DFT results

We ran rev-vdW-DF2 on MgPdGa (No. 187) (remark: doubtful) and found that its electronic DOS in a window of about ±0.4 eV centered on the Fermi energy is 0.310 states/eV per atom.
We ran PBEsol on Y$_3$ScBiTe$_3$ (No. 38) and found that its average volume per atom is 27.7 Å3/atom.
When Rh3Ni (Fmmm) is calculated with r2SCAN, the B$_0$ is 257 GPa.
When a sheet of SbAsO$_3$ (No. 14) (2-layer) is calculated with HSE06+D3, the E$_{vac}$ − E$_{VBM}$ is 6.54 eV.
We ran PBEsol on the neutral vanadium vacancy in Mg$_2$InVO$_6$ (No. 146) (40-atom simulation cell) and found that its total magnetic moment per cell is 5 μB and its highest spin magnetic moment among all atomic sites is 0.555 μB.
When Ca incorporated on the Mg sublattice (next to 2 Cu, 2 La and 8 Mg) in Mg$_4$LaCu (No. 189) (site fraction 1/24) is calculated with MACE-MPA-0 (machine-learned potential), the energy of substitution is 0.49 eV.
When a neutral Ni-on-Cu antisite in Ni$_7$Cu$_2$ (No. 189) (27-atom simulation cell) is calculated with PBEsol+DMFT, the long-time d-shell moment in the paramagnet (maximum over sites) is 0.337 μB and the largest instantaneous d-shell moment m$_{inst}$ is 1.036 μB.
When a sheet of ordered MoS$_{1.5}$Se$_{0.5}$ (No. 26) (3-layer) is calculated with LDA (remark: doubtful), the CBM depth below vacuum is 5.15 eV.
We ran PBE0 on La$_3$Mn$_2$Sb$_3$O$_{14}$ (No. 166) and found that its calculated max. energy gap near E$_F$ is 3.065 eV, its calculated HOMO-LUMO energy gap ΔE$_{HL}$ is 3.065 eV and its highest spin magnetic moment among all atomic sites is 4.450 μB.
When a neutral Te-on-Au antisite in AuSn$_3$Te$_4$ (No. 160) (32-atom simulation cell) is calculated with PBEsol, the electronic DOS in a window of about ±0.4 eV centered on the Fermi energy is 0.312 states/eV per atom.
We ran PET-OMat-S (machine-learned potential) on Ni substituting for Ir in LaIrAl2 (R3m) (1 in 16) and found that its energy of substitution is 0.98 eV.
We ran r2SCAN on Sr$_3$PSb (No. 59) and found that its B$_0$ is 37 GPa.
When Sn incorporated on the As sublattice in AlAs (No. 136) (site fraction 1/16) is calculated with optB88-vdW (remark: doubtful: it includes the strain energy of another functional's geometry), the energy of substitution is 2.28 eV.
We ran MS0 on the neutral Ge vacancy (site 5 of 7) in Sn$_3$Ge$_7$Si$_2$ (No. 8) (36-atom supercell, referenced to the pure elements) (remark: doubtful: it includes the strain energy of another functional's geometry) and found that its energy of formation is 2.41 eV.
We ran HSE03 on Au incorporated on the Ni sublattice (site 2 of 2) in CoNi$_3$Al$_4$ (No. 47) (site fraction 1/12) and found that its spin polarisation of the electronic states near the Fermi level is -17.47 % and its highest spin magnetic moment among all atomic sites is 1.513 μB.
We ran r2SCAN on Zr$_4$C$_2$NO (No. 65) and found that its formation energy from the elements is -1.77 eV per atom.